Calculated properties

- reconstructed (001) facet of bare monoclinic ZrO2, recoil ejection of O from the surface, T = 0 K, cell area A = 1.07 nm², E_recoil = 10.22 eV, outward and ⊥ surface, outermost O bound to 2 substrate Zr atoms, single trajectory: r2SCAN molecular dynamics force pulling the O atom back toward the surface at 4.99 fs 5.45 eV/Å, force pulling the O atom back toward the surface at 10.82 fs 5.95 eV/Å, force pulling the O atom back toward the surface at 16.99 fs 2.75 eV/Å, force pulling the O atom back toward the surface at 26.04 fs 1.92 eV/Å, force pulling the O atom back toward the surface at 37.22 fs 1.26 eV/Å, force pulling the O atom back toward the surface at 50.97 fs 0.65 eV/Å
- aminated monoclinic HfO2(001) with 3.8 bridging NH2 per 100 Å² and 3.8 bridging OH per 100 Å², recoil ejection of O from the surface, outward normal impulse on the oxygen atom, bound to the surface via 2 hafnium neighbors and recessed 1.25 Å from the highest atom, recoil energy 11.03 eV, one trajectory in a 1.06 nm² cell at 0 K: r2SCAN molecular dynamics force pulling the O atom back toward the surface at 4.78 fs 5.06 eV/Å, force pulling the O atom back toward the surface at 10.22 fs 5.37 eV/Å, force pulling the O atom back toward the surface at 15.69 fs 4.22 eV/Å, force pulling the O atom back toward the surface at 23.75 fs 1.96 eV/Å, force pulling the O atom back toward the surface at 32.74 fs 1.26 eV/Å, force pulling the O atom back toward the surface at 43.24 fs 0.79 eV/Å